Calculated properties

Q: What does DFT-r2SCAN give for GeK$_2$Pt$_3$ in Cmcm, no. 63?
A: The formation energy is -0.3 eV/atom.

Task: estimate the DFT-HSE06 result for hexagonal AlCsF$_4$ in P$\bar{6}$2m, no. 189.
Answer: formation energy -3.5 eV/atom

Q: What does DFT-r2SCAN give for Li3V4N8 in P-4?
A: The formation energy is -0.8 eV/atom.

Q: What does DFT-r2SCAN give for CsRbS in P4/nmm, no. 129?
A: The formation energy is -1.2 eV/atom.

Task: estimate the r²SCAN+D4 result for ordered PBr$_{0.5}$Cl$_{3.5}$ in P1, no. 1.
Answer: formation energy -0.7 eV/atom

Q: What does DFT (LDA) give for As$_2$K$_5$N$_9$O$_4$ in Cm, no. 8?
A: The formation energy is -0.9 eV/atom.

Task: estimate the DFT-HSE06 result for LuNO$_2$Th in P3m1, no. 156.
Answer: formation energy -2.9 eV/atom

Task: estimate the DFT-HSE06 result for FeK$_2$Se$_2$ in Ibam, no. 72.
Answer: formation energy -1.1 eV/atom

Q: What does DFT-r2SCAN give for Mo$_2$Rh$_6$WZn in Amm2, no. 38?
A: The formation energy is -0.2 eV/atom.

Task: estimate the DFT-PBE result for CoZnGa2 in P-421m.
Answer: formation energy -0.2 eV/atom

Task: estimate the DFT-r2SCAN result for AlCu$_2$Li in Fm$\bar{3}$m, no. 225.
Answer: formation energy -0.2 eV/atom

Q: What does DFT-r2SCAN give for AlH$_6$MnNa$_2$ in Fm$\bar{3}$m, no. 225 (spin polarisation off)?
A: The formation energy is 0.0 eV/atom.

Q: What does r²SCAN+U give for Na$_4$NiO$_6$Ta in C2, no. 5?
A: The formation energy is -2.1 eV/atom.

Task: estimate the r²SCAN+rVV10 result for BBiO$_3$ in R32, no. 155.
Answer: formation energy -2.0 eV/atom

Task: estimate the r²SCAN+U result for Cr$_2$HgO$_4$ in Fd$\bar{3}$m, no. 227.
Answer: formation energy -1.8 eV/atom

Task: estimate the r²SCAN+U result for MgTi2O4 in I41/a.
Answer: formation energy -3.1 eV/atom